Calculated properties

Calculations on KWO2N (space group C2/c) with r2SCAN+rVV10 yield a phonon energy ħω below which 90% of the lattice screening arises of 125 meV.